{"compound": "H-occupied O vacancy in amorphous In-Sn oxide with In:Sn = 9:1", "method": "HSE06 (relaxed in HSE06)", "remark": "a learned potential made the glass; not checked against measurements; leaves out levels buried in the valence band; some of its traps are shallow in r2SCAN, and may ionise in a larger cell", "std. dev. over sites of the occupied defect KS level, charge -1 [eV]": 0.22}
{"compound": "H interstitial in amorphous In-W-O (In:W = 14:1)", "method": "DD-PBE0", "remark": "a learned potential made the glass; not checked against measurements; leaves out levels buried in the valence band; some of its traps are shallow in r2SCAN, and may ionise in a larger cell", "standard deviation over sites of the occupied Kohn-Sham defect level, charge -1, hydroxyl beside two trapped electrons [eV]": 0.37}
{"compound": "H-occupied O vacancy in amorphous In-Ga oxide with In:Ga = 1:2", "method": "HSE06", "remark": "a learned potential made the glass; not checked against measurements; leaves out levels buried in the valence band; some of its traps are shallow in r2SCAN, and may ionise in a larger cell", "std. dev. over sites of the occupied defect KS level, charge -1 [eV]": 0.34}